DFT results

With optB88-vdW//rev-vdW-DF2, we obtain for the reaction Ru(cymene)(chd)* → Ru(cyclo[C(C(CH3)2)CHCHC(CH3)CHCH])(chd)* + H* on Ru(0001) precovered with 3.8 NH per nm² (1.59 nm² cell, chd: 1,3-cyclohexadiene, cymene: p-cymene) (remark: the same calculation in rev-vdW-DF2 missed its lab check on clean surfaces' barriers; the barrier may be too high, as the path starts above the reactants' lowest state; it binds differently on the clean surface) a transition-state energy relative to that on the clean surface, both referenced to the gas phase of 0.98 eV.

With RPBE//rev-vdW-DF2, we obtain for MoO2Cl2* + H* → MoO2Cl* + HCl* on Mo(110) predosed to 5.3 H per nm² (supercell area of 1.12 nm²) (remark: only an estimate, as no saddle converged; the clean surface's value is doubtful) a transition-state energy relative to that on the clean surface, both referenced to the gas phase of 0.34 eV.

Calculations on O2* dissociation to 2 O* on CH2CHCH2/Rh(111) at a coverage of 3.0 CH2CHCH2/nm² (supercell area of 1.01 nm²) with rev-vdW-DF2 (remark: this method missed its lab check on clean surfaces' barriers; the clean surface's value is doubtful) yield a transition-state energy relative to that on the clean surface, both referenced to the gas phase of -0.19 eV.

With rev-vdW-DF2, we obtain for C2H5(ads) → C2H4(ads) + H(ads) on θ-CuAl2(001) (Al termination, O precoverage 10.9 nm⁻²) (supercell area of 1.46 nm²) (remark: this method missed its lab check on clean surfaces' barriers; the layer has a lower arrangement that the search missed; the surface itself rearranges; may include a further rebuilding of the surface) a transition-state energy relative to that on the clean surface, both referenced to the gas phase of -0.30 eV.